MgBeSe2 (I-42d) (start: r²SCAN) was studied in GW (G0W0@r2SCAN), where its calculated bandgap equals 4.54 eV.

Within r2SCAN+rVV10, Au₇Pd₅ (C2/m) is found to have a V/N of 16.1 Å³ per atom.

PbS₂Tl₂ (P3̄m1) was studied in r2SCAN+rVV10, where its density equals 7.90 g/cm³, its ΔE vs. competing phases equals 6 meV/atom, its cohesion energy equals 3.31 eV/atom and its total density of states (TDOS) at EF equals 0.01 per eV per atom.

Within the study of a defect (r2SCAN, against HSE06's band edges, with one trapped carrier's self-interaction removed), the point defect Na_Sr in CaFe2O4-type O₄SrY₂ is found to have a defect formation energy E_f (EF at midgap, most favorable chemical potentials) of -0.31 eV.

Within r²SCAN, Cr₇Mg₁₆N₂₄Te (Pm) is found to have a V/N of 12.0 Å³ per atom.

CuGaTm (Pnma) was studied in r²SCAN (remark: 4f moments left out), where its magnetization M equals 0.00 Bohr magnetons per atom.

Within r²SCAN, Fe₂Rh₅Si (Pbam) is found to have a rigidity modulus of 104 GPa and a Young's modulus of elasticity of 272 GPa.

Within RPBE, a (100)-oriented Au₃Hf surface (Pmmn) (slab: large) is found to have an adsorption energy of atomic oxygen at the GGA-RPBE level of -0.65 eV.